{"compound": "yttrium scandium aluminum sulfide (YSc2AlS6)", "space_group": "R3, No. 146", "method": "r2SCAN meta-GGA", "shear modulus G [GPa]": 37.4, "Young modulus [GPa]": 98.3, "ν": 0.31, "ρ [g/cm^3]": 3.12, "K [GPa]": 87.6, "AU": 0.28}
{"compound": "BiMg2MnO6", "space_group": "R3", "method": "r2SCAN+U", "shear modulus G [GPa]": 80.9, "Young modulus [GPa]": 206, "ν": 0.27, "ρ [g/cm^3]": 6.14, "K [GPa]": 152, "AU": 0.10}
{"compound": "Ba3LaSb2O9", "space_group": "P-3m1, No. 164", "method": "r2SCAN meta-GGA", "shear modulus G [GPa]": 62.1, "Young modulus [GPa]": 159, "ν": 0.28, "ρ [g/cm^3]": 6.50, "K [GPa]": 120, "AU": 0.44}
{"compound": "YCuGe", "space_group": "P63/mmc", "method": "r2SCAN meta-GGA", "shear modulus G [GPa]": 59.8, "Young modulus [GPa]": 149, "ν": 0.24, "ρ [g/cm^3]": 6.51, "K [GPa]": 92.4, "AU": 0.44}